GGA-PBEsol predicts that the S4V3(110) surface (C2/m, No. 12) (12.2 Å slab) (remark: not the ground state) has a γ_surf of 1.13 J m-2.